First-principles data

formula & system & method & remark & enthalpy of mixing from the two-dimensional end members HfPtS₄ and SnPtS₄ of the same structure type [meV/atom] \\
\hline
hafnium tin platinum sulfide (HfSnPt₂S₈) & 2D slab & r2SCAN+rVV10 & doubtful: it includes the strain energy of another functional's geometry & 19.47 \\